r2SCAN meta-GGA run on Bi6Sb2Se7S5, 2D slab (remark: doubtful: it includes the strain energy of another functional's geometry) finished: mixing enthalpy ΔH_mix with respect to Bi3SbSe6 and Bi3SbS6 in the same 2D structure = 5.130 meV/atom